DFT results

Compound; Space group; Method; Result
CrCsCuSe2Te; P21/m; r²SCAN+rVV10; "⟨V_Bader⟩(Cs) 36.4 Å3; ⟨V_Bader⟩(Cu) 14.0 Å3; ⟨V_Bader⟩(Cr) 10.9 Å3; ⟨V_Bader⟩(Te) 38.2 Å3; ⟨V_Bader⟩(Se) 30.1 Å3"
MgNa2O6Pb2; C2/m; r2SCAN; "⟨V_Bader⟩(Na) 8.5 Å3; ⟨V_Bader⟩(Pb) 14.1 Å3; ⟨V_Bader⟩(Mg) 4.9 Å3; ⟨V_Bader⟩(O) 16.6 Å3"
AuCaGa2Zn; Imm2; r2SCAN; "magnitude of the Zn quadrupole coupling constant 4.45 MHz; highest-frequency Zn NQR line 1.26 MHz"
CuLa2S5Y; Pnma; HSE06; "calculated minimum direct band gap 1.52 eV; calculated E_gap with SO coupling 1.51 eV"